* gaseous Mn(CO)3⁻, triplet, anion of: tricarbonylmanganese: r²SCAN-D4//ωB97X-D3(BJ) (remark: a ground state's spin is unsure) quintet–triplet electronic energy gap (EQ − ET) 0.17 eV